Calculated properties

## ordered Nb0.5Ta0.5 [P4/mmm, no. 123]
MACE-MPA-0 (machine-learned potential) results
remark: without LO-TO splitting
top zone-centre optical mode: 147 cm-1

## ordered Si0.5Ge0.5 [P-3m1, no. 164]
DFT (PBE) results
lattice constant a: 3.962 Å
c lattice constant: 19.38 Å
volumetric mass density: 3.808 g/cm³
mean nearest-neighbour distance: 2.411 Å

## 6H-SiC [P63mc], started as P63mc
r2SCAN+D4 results
remark: doubtful: it includes the strain energy of another functional's geometry
energy difference ΔE with respect to the R3m phase: -0.79 meV atom⁻¹

## HfZr2N3 [P2/m, no. 10]
DFT (PBE) results
density of states N(E) averaged over approximately EF ± 0.4 eV: 0.323 states/eV per atom
GH: 148.6 GPa
VRH Young's modulus: 372.8 GPa
isotropic Poisson ratio (VRH): 0.255
polycrystalline longitudinal elastic wave velocity vl: 6.970 km s⁻¹
isotropic aggregate VS: 4.000 km s⁻¹

## Sc2MnS4 [Fd-3m], +0.8% uniaxial strain along [001]
DFT (PBE) results
net magnetic moment μ: 0.71 μB/atom

## CsFe2SiAs [I4mm, no. 107], +1% (001) biaxial strain
DFT (PBEsol) results
net magnetic moment μ: 0.47 μB/atom

## Sc2InGaO6 [R3]
HSE06 hybrid DFT results
calculated Eg: 5.03 eV

## ordered Sc0.8In0.2N [I4/mmm, no. 139], +3% axial strain in the [110] direction
DFT (PBEsol) results
remark: doubtful: the gap is so narrow that the bands may be crossed or inverted
calculated Eg: 0.10 eV

## ordered In0.5Ga0.5AlO3 [Cm, no. 8], under +1.5% shear between [001] and [010]
DFT (PBEsol) results
electron effective mass: 0.29 m_0

## Nb2WVO8 [Cmm2, no. 35], -1.5% (001) biaxial strain
DFT (PBEsol) results
density of states N(E) averaged over approximately EF ± 0.4 eV: 0.400 states/eV per atom
spin polarization ratio near the Fermi energy: 15.30 %
maximum local spin moment: 1.231 Bohr magnetons
strain energy: 7.057 meV atom⁻¹
average in-plane stress (tensile positive): -6.404 GPa

## Nb2O5 [Cmmm, no. 65], -2.4% axial strain in the [100] direction
WC results
strain energy: 5.653 meV atom⁻¹
uniaxial stress (+ tensile, − compressive): -5.440 GPa

## PbNb2O6 [R3], +1% biaxial strain in the (0001) plane
GLLB-SC results
remark: doubtful
electron effective mass: 4.62 m_0

## PtSe2, two-dimensional crystal, in-plane uniaxial ε = +2.4%, ⊥ shortest lattice translation, other dimensions kept constant
HSE06 hybrid DFT results
calculated Eg (direct): 2.016 eV

## CuSn2GeO4 [Cm, no. 8]
rev-vdW-DF2 results
average distance from the Cu site to its 2 nearest neighbors: 2.027 Å

## ZrNbN2 [P4/mmm, no. 123]
PW91 results
cell volume per atom: 11.5 A^3/atom

## Si4C3Ge [P6_3mc, no. 186], -4.5% axial strain in the [0001] direction
SCAN results
calculated Eg: 0.00 eV